{"formula": "Hf-Au-Ga compound HfAu4Ga", "case": "(100) film, film thickness ca. 7 Å, Miller indices {110} in the underlying tetragonal lattice, Ag substitution at the outermost Au positions", "xc": "r²SCAN", "density of states N(E) averaged over approximately E_F ± 0.2 eV [states/eV per atom]": 0.502}
{"formula": "Ni-Ga compound Ni5Ga6", "sg": "Immm, #71", "case": "(0 0 1) face, film 17.8 angstroms in thickness", "xc": "HSE", "density of states N(E) averaged over approximately E_F ± 0.2 eV [states/eV per atom]": 0.306}